Ti10AuSb5 in C2, neutral Sb vacancy (next to 10 Ti), 32-atom cell; HSE06; electronic DOS in a window of about ±0.4 eV centered on the Fermi energy: 0.574 states/eV per atom
Al<sub>2</sub>Ga<sub>3</sub>NP<sub>4</sub> in Cm; mTASK; calculated widest band gap in the vicinity of the Fermi level: 1.904 eV; calculated energy separation between the highest filled and lowest empty states: 1.904 eV
(111)-oriented Rh<sub>3</sub>Pu surface in Pm-3m, 9.1 Å thin film; SOGGA; electronic DOS in a window of about ±0.2 eV centered on the Fermi energy: 4.437 states/eV per atom
(001)-oriented Ti<sub>4</sub>MgN<sub>5</sub> surface in Immm, 7.5 Å thin film; SevenNet-l3i5 (machine-learned potential); surface formation energy: 2.53 J/m²
(110)-oriented MoV<sub>2</sub> surface in I4/mmm, 10.6 Å thin film; LDA (remark: doubtful: it includes the strain energy of another functional's geometry); surface formation energy: 3.00 J/m²
Al<sub>10</sub>NiMo in R-3, manganese replacing nickel, site fraction 1/4; r²SCAN; lattice parameter a: 4.875 Å; lattice parameter c: 26.01 Å; mean distance between the dopant and its 12 nearest neighbours: 2.717 Å; relative variation of the volume per atom: -0.559 %
(110)-oriented CuLaCaTe<sub>3</sub> surface in P2<sub>1</sub>/m, 7.7 Å thin film; LDA+U (remark: doubtful: it includes the strain energy of another functional's geometry); surface formation energy: 0.53 J/m²
(001)-oriented Ni<sub>5</sub>Pt<sub>2</sub>Fe<sub>2</sub> surface in C2/m, 12.5 Å thin film; HSE06 (remark: doubtful: it includes the strain energy of another functional's geometry); surface formation energy: 1.51 J/m²